Computed values

[HSE06 on r²SCAN geometries] amorphous InGaO_x (In/Ga = 3/1), In atom (bonded to 6 O; 3.62 Å from the defect) at interstitial H (charge +1; as a hydroxyl; nearest metals In at 2.5 Å, In at 2.7 Å, In at 2.9 Å, In at 3.0 Å and In at 3.1 Å) (remark: such values missed their lab check, which had only other elements; a learned potential made the glass): quadrupole coupling C_Q of ¹¹⁵In = 165 MHz
[DFT-r2SCAN] amorphous InZnO_x (In/Zn = 5/1), In atom (bonded to 6 O; 3.83 Å from the defect) at an O vacancy (charge 0; the missing O was bonded to 2 In and 2 Zn; nearest metals In at 1.6 Å, Zn at 1.9 Å, In at 2.2 Å, Zn at 2.7 Å and In at 3.8 Å) (remark: such values missed their lab check, which had only other elements; a learned potential made the glass; it may ionize in a larger cell): quadrupole coupling C_Q of ¹¹⁵In = -179 MHz, field-gradient asymmetry η = 0.87
[HSE06 on r²SCAN geometries] amorphous InZnO_x (In/Zn = 2/1), In atom (bonded to 6 O; 3.00 Å from the defect) at an O vacancy with one H 3.1 Å away (charge -1; as H on metal; the missing O was bonded to 3 In; the metals nearest to the vacant site are In at 1.5 Å, In at 2.1 Å, In at 2.4 Å, Zn at 2.4 Å and In at 3.6 Å) (remark: such values missed their lab check, which had only other elements; a learned potential made the glass; it may ionize in a larger cell; metals trap two of the electrons, and in HSE06 such forms are almost never as stable as charge +1; includes a lasting rearrangement of the glass): quadrupole coupling C_Q of ¹¹⁵In = -218 MHz
[DFT-r2SCAN] amorphous In-Ga-Zn oxide (In:Ga:Zn = 2:3:1), In atom (with a share of the trapped electrons; neighbours O at 2.09, 2.24, 2.32, 2.36 and 2.43 Å; nearest metal Ga at 2.66 Å; 1.85 Å from the defect) at an O vacancy (charge 0; the missing O was bonded to 2 In and 2 Ga; nearest metals Ga at 1.6 Å, In at 1.8 Å, In at 2.5 Å, Ga at 2.8 Å and Zn at 2.9 Å) (remark: such values missed their lab check, which had only other elements; a learned potential made the glass): quadrupole coupling C_Q of ¹¹⁵In = -314 MHz, field-gradient asymmetry η = 0.51
[HSE06 on r²SCAN geometries] amorphous indium gallium zinc oxide with an atomic ratio of In:Ga:Zn = 2:1:3, In atom (with a share of the trapped electrons; neighbours O at 2.11, 2.19, 2.26 and 2.57 Å; nearest metal Zn at 2.57 Å; 1.8 Å from the defect) at an O vacancy holding one H (charge -1; as H on metal; the missing O was bonded to 1 In and 2 Zn; nearest metals Zn at 1.2 Å, In at 1.8 Å, Zn at 2.0 Å, Zn at 3.2 Å and Zn at 3.3 Å) (remark: such values missed their lab check, which had only other elements; a learned potential made the glass; it may ionize in a larger cell; metals trap two of the electrons, and in HSE06 such forms are almost never as stable as charge +1): quadrupole coupling C_Q of ¹¹⁵In = 454 MHz, field-gradient asymmetry η = 0.80